Calculated properties

When VHf2TaSi4 in Pmmm (P = 12 GPa) is calculated with LDA, the density of states within about 0.2 eV of the Fermi level is 0.484 states/eV per atom.

When Sc5P4S in I4/mmm (at 6 GPa) is calculated with EV93, the density of states within about 0.2 eV of the Fermi level is 0.193 states/eV per atom.

When TiNiCo2 in P4/mmm (at 2.5 GPa) is calculated with LDA, the density of states within about 0.2 eV of the Fermi level is 1.204 states/eV per atom, the mean Fermi velocity is 2.154 10⁵ m/s, the spin polarisation near the Fermi level is -13.47 % and the largest spin moment on one atom is 0.526 μB.

When VPt3 in Pmmn is calculated with HSEsol, the density of states within about 0.2 eV of the Fermi level is 0.450 states/eV per atom.

When Zr2Co2Ni in Immm is calculated with r2SCAN, the density of states within about 0.2 eV of the Fermi level is 1.112 states/eV per atom.

We ran r2SCAN on TaWGe2Si2 in C2/m (P = 2.5 GPa) and found that its density of states within about 0.2 eV of the Fermi level is 0.217 states/eV per atom.

We ran AM05 on ZrMnGe in P-62m (magnetic moments in a 120° arrangement) and found that its density of states within about 0.2 eV of the Fermi level is 1.073 states/eV per atom, its largest spin moment on one atom is 2.228 μB and its energy relative to the parallel start is 50.76 meV per Mn atom.

When ZnMn2CrO6 in R3 is calculated with vdW-DF-cx, the density of states within about 0.2 eV of the Fermi level is 0.275 states/eV per atom, the spin polarisation near the Fermi level is 88.38 % and the largest spin moment on one atom is 3.047 μB.

We ran vdW-DF-C09 on Ti2AlC MAX phase ((10-10) biaxial strain, ε = +4.5%) and found that its density of states within about 0.2 eV of the Fermi level is 0.374 states/eV per atom.

We ran LDA on Au5Pd in P4/mmm and found that its density of states within about 0.2 eV of the Fermi level is 0.330 states/eV per atom.

We ran r2SCAN on HfTe3Se in Ama2 and found that its density of states within about 0.2 eV of the Fermi level is 0.129 states/eV per atom, its shear modulus (Hill average) is 24.73 GPa, its Young's modulus (Hill average) is 59.00 GPa, its Poisson's ratio (Hill average) is 0.193, its longitudinal speed of sound in a polycrystal is 3.055 km/s and its transverse speed of sound in a polycrystal is 1.885 km/s.

When Y4Al5Zn in Amm2 (uniaxial [100] strain of +0.5%) is calculated with r2SCAN, the density of states within about 0.2 eV of the Fermi level is 0.721 states/eV per atom, the energy relative to the unstrained cell is 0.200 meV/atom and the uniaxial stress, positive in tension is 0.616 GPa.